Calculated properties

Compound	Symmetry	Functional	Remark	Magnetic moment [μB/atom]
Chevrel-phase YMo6Se8	-	r2SCAN	-	0.00
Li2Ta3N5	C2/m	PBEsol	-	0.00
Mg2CdZnO4	I-42m	r2SCAN+rVV10	-	0.00
NaAg7Cd16Ga8S32	Cm	r2SCANh	-	0.00
LuSc3Mn4Si4	Pm	r2SCAN	-	0.00
Ca8La8Fe8Sn7RuO48	P1	HSEsol	the magnetic order is undecided	0.03
Ba2Ga6O11	Pnnm	r2SCAN	-	0.00
Pt2InTe3	P-3m1	r2SCAN+rVV10	-	0.00
Ta7Nb8PbC16	P-1	r2SCAN	-	0.00
Ca12Fe3Al4Zr8SbSi4O48	C2	r2SCAN+U	the magnetic order is undecided	0.00
V2B3	Cmcm	r2SCAN+rVV10	-	0.00
Mg3Ta2O8	R-3m	r2SCAN	-	0.00
Au8NbO4(AsO4)7	C2	r2SCAN	-	0.00
ordered TiGe0.125Si0.875	P-1	OFR2	-	0.00
Sc2OsZn	Fm-3m	r2SCAN	-	0.00
BaTe2O6	Cmcm	r2SCAN0	-	0.00